Calculations on ZnO (P63mc) with Si on 6.25% of the Zn sites (2.6×10²¹ cm⁻³) (periodic array of neutral dopants, at the undoped r2SCAN lattice, no spin-orbit coupling) with HSE06 on r²SCAN geometries (remark: this method missed its lab check) yield an optical effective mass along c (undoped host with as many electrons in rigid bands) of 0.639 m_e and an optical effective mass perpendicular to c (undoped host with as many electrons in rigid bands) of 0.683 m_e.